DFT-r2SCAN gives a Ga atom (bonded to 5 O; 3.99 Å from the defect) at an O vacancy holding two H (charge 0; as two H on metals; the missing O was bonded to 1 Ga and 3 Zn; nearest metals Zn at 1.7 Å, Zn at 1.9 Å, Zn at 2.5 Å, Ga at 3.1 Å and In at 3.4 Å) in amorphous InGaZnO4 (remark: not checked against measurements; a learned potential made the glass; with the core hole its sign may differ) a Ga 1s binding energy shift without final-state effects, relative to the Ga average in the defect-free film of 0.06 eV and an initial-state Ga 1s core-level binding energy shift relative to the same atom in the defect-free structure of -0.05 eV.